gas-phase dissociative electron attachment e⁻ + MgCl(NEt2) → Mg(NEt2)⁻ + Cl | ωB97M-V//ωB97X-D3(BJ) (remark: not checked against measurements) | thermochemical threshold energy at 0 K 3.90 eV
the gas-phase ion-pair formation e⁻ + InH2(NEtMe) → InH(NEtMe)⁺ + H⁻ + e⁻ | r2SCAN-D4//ωB97X-D3(BJ) (remark: not checked against measurements) | thermochemical threshold energy at 0 K 8.52 eV
gas-phase dissociative ionization e⁻ + Ti(C5Me5)(OMe)3 → Ti(C5Me5)(OMe)2⁺ + OCH3 + 2 e⁻ | r2SCAN-D4//ωB97X-D3(BJ) (remark: not checked against measurements) | thermochemical threshold energy at 0 K 9.44 eV
gas-phase dissociative electron attachment e⁻ + RuCpH(CO) → RuCpH⁻ + CO | PBE0-D3(BJ)//ωB97X-D3(BJ) (remark: not checked against measurements; a ground state's spin is unsure) | thermochemical threshold energy at 0 K 1.76 eV
the gas-phase dissociative ionization e⁻ + SiEt(OMe) → SiEt⁺ + OCH3 + 2 e⁻ | CCSD(T)//ωB97X-D3(BJ) (remark: not checked against measurements) | thermochemical threshold energy at 0 K 11.56 eV
gas-phase dissociative ionization e⁻ + Zn(SMe)2 → Zn(SMe)⁺ + SMe + 2 e⁻ | B2GP-PLYP-D3(BJ)//ωB97X-D3(BJ) (remark: not checked against measurements) | thermochemical threshold energy at 0 K 11.00 eV
gas-phase ion-pair formation e⁻ + AlH(SMe) → Al(SMe)⁺ + H⁻ + e⁻ | CCSD(T)//ωB97X-D3(BJ) (remark: not checked against measurements) | thermochemical threshold energy at 0 K 9.36 eV
the gas-phase dissociative ionization e⁻ + NbF2Cl2 → NbF2Cl⁺ + Cl + 2 e⁻ | B2GP-PLYP-D3(BJ)//ωB97X-D3(BJ) (remark: not checked against measurements) | thermochemical threshold energy at 0 K 12.40 eV
SeOBr + O⁻ channel of DEA to gaseous SeO$_2$Br | CCSD(T)//ωB97X-D3(BJ) (remark: not checked against measurements) | thermochemical threshold energy at 0 K 1.11 eV
the gas-phase dissociative ionization e⁻ + SiHCl → SiH + Cl⁺ + 2 e⁻ | CCSD(T)//ωB97X-D3(BJ) (remark: not checked against measurements) | thermochemical threshold energy at 0 K 17.28 eV
gas-phase dissociative electron attachment e⁻ + SnMe2(SiH3) → SnMe(SiH3) + CH3⁻ | CCSD(T)//ωB97X-D3(BJ) (remark: not checked against measurements) | thermochemical threshold energy at 0 K 1.73 eV
gas-phase ion-pair formation e⁻ + YH(NHMe)2 → Y(NHMe)2⁺ + H⁻ + e⁻ | PBE0-D3(BJ)//ωB97X-D3(BJ) (remark: not checked against measurements) | thermochemical threshold energy at 0 K 7.57 eV